Crystal	Symmetry	Case	Theory	Remark	Effective activation energy at 300 °C of diffusion by the Au vacancy, formation plus migration (across (100)) [eV]	Effective activation energy at 300 °C of diffusion by the Al antisite-vacancy pair, formation plus migration (across (100)) [eV]	Effective activation energy at 300 °C of diffusion by the Au antisite-vacancy pair, formation plus migration (across (100)) [eV]	Effective activation energy at 300 °C of diffusion by the divacancy, formation plus migration (across (100)) [eV]	Effective activation energy at 300 °C of diffusion by the Al interstitial, formation plus migration (across (100)) [eV]
AuAl	P21/m	0.2 at.% excess Al, cell with β = 92°	r²SCAN + dilute-defect thermodynamics	this method missed its lab check on diffusion in compounds; a lower path may exist	1.65	1.51	4.04	2.32	2.08